DFT results

La<sub>2</sub>O<sub>2</sub>(SO<sub>4</sub>) (space group C2/c)
functional: r²SCAN
E<sub>form</sub>: -2.97 eV/atom

La<sub>3</sub>Co<sub>4</sub>Si<sub>4</sub> (space group I-43m)
functional: r²SCAN
E<sub>form</sub>: -0.60 eV/atom